First-principles data

Task: estimate the r²SCAN+U shifted to the HSE06 gap result for FeRuO4 (space group I41md).
Answer: calculated onset above band gap 0.30 eV, onset of direct absorption at 10 per μm 2.02 eV, direct absorption at 589 nm 12 per μm and efficiency of an ideal solar cell 0.5 μm thick by direct absorption 23.4 %

Q: What does r²SCAN+U+rVV10 shifted to the HSE06 gap give for orthorhombic Na₂MnCl₅ (space group Cmcm)?
A: The calculated onset above band gap is 0.29 eV, the onset of direct absorption at 10 per μm is 2.86 eV, the direct absorption at 589 nm is 0.00 per μm and the efficiency of an ideal solar cell 0.5 μm thick by direct absorption is 9.8 %.

Q: What does r²SCAN shifted to the HSE06 gap give for monoclinic SrLaCuRuO₆ (space group Pc)?
A: The calculated onset above band gap is 0.19 eV, the onset of direct absorption at 10 per μm is 2.49 eV, the direct absorption at 589 nm is 0.00 per μm and the efficiency of an ideal solar cell 0.5 μm thick by direct absorption is 12.6 %.

Q: What does r²SCAN shifted to the HSE06 gap give for monoclinic AgHg(CO₃)₂ (space group C2/c)?
A: The calculated onset above band gap is 0.03 eV, the onset of direct absorption at 10 per μm is 1.46 eV, the direct absorption at 589 nm is 31 per μm and the efficiency of an ideal solar cell 0.5 μm thick by direct absorption is 32.6 %.

Task: estimate the r²SCAN shifted to the HSE06 gap result for monoclinic NaAm₃Ti₂Sb₂O₁₄ (space group C2/m).
Answer: calculated onset above band gap 0.17 eV, onset of direct absorption at 10 per μm 2.53 eV, direct absorption at 589 nm 0.00 per μm and efficiency of an ideal solar cell 0.5 μm thick by direct absorption 14.4 %

Task: estimate the r²SCAN shifted to the HSE06 gap result for monoclinic ordered CuBSe₀.₅S₁.₅ (space group C2).
Answer: calculated onset above band gap 0.63 eV, onset of direct absorption at 10 per μm 3.74 eV, direct absorption at 589 nm 0.00 per μm and efficiency of an ideal solar cell 0.5 μm thick by direct absorption 2.5 %

Task: estimate the r²SCAN+U shifted to the HSE06 gap result for orthorhombic Sr₃CoTaO₇ (space group Aea2).
Answer: calculated onset above band gap 0.54 eV, onset of direct absorption at 10 per μm 3.79 eV, direct absorption at 589 nm 0.00 per μm and efficiency of an ideal solar cell 0.5 μm thick by direct absorption 3.3 %

Task: estimate the r²SCAN+rVV10 shifted to the HSE06 gap result for tetragonal ordered AgI₀.₂₅Br₀.₇₅ (space group I-42m).
Answer: calculated onset above band gap 0.02 eV, onset of direct absorption at 10 per μm 4.09 eV, direct absorption at 589 nm 0.00 per μm and efficiency of an ideal solar cell 0.5 μm thick by direct absorption 14.0 %

Q: What does r²SCAN+rVV10 shifted to the HSE06 gap give for orthorhombic CsKTlSb (space group Amm2)?
A: The calculated onset above band gap is 0.04 eV, the onset of direct absorption at 10 per μm is 1.39 eV, the direct absorption at 589 nm is 21 per μm and the efficiency of an ideal solar cell 0.5 μm thick by direct absorption is 20.9 %.

Q: What does r²SCAN shifted to the HSE06 gap give for tetragonal LiYOTe (space group P4/nmm)?
A: The calculated onset above band gap is 1.44 eV, the onset of direct absorption at 10 per μm is 3.94 eV, the direct absorption at 589 nm is 0.00 per μm and the efficiency of an ideal solar cell 0.5 μm thick by direct absorption is 0.4 %.

Q: What does r²SCAN shifted to the HSE06 gap + SOC give for Ba6Bi3P (space group P21/c)?
A: The calculated onset above band gap is 0.23 eV, the onset of direct absorption at 10 per μm is 1.49 eV, the direct absorption at 589 nm is 32 per μm and the efficiency of an ideal solar cell 0.5 μm thick by direct absorption is 20.4 %.

Q: What does r²SCAN+rVV10 shifted to the HSE06 gap give for trigonal Rb₂GdTbTe₄ (space group P-3m1) (remark: 4f levels left out)?
A: The calculated onset above band gap is 0.52 eV, the onset of direct absorption at 10 per μm is 2.83 eV, the direct absorption at 589 nm is 0.16 per μm and the efficiency of an ideal solar cell 0.5 μm thick by direct absorption is 12.7 %.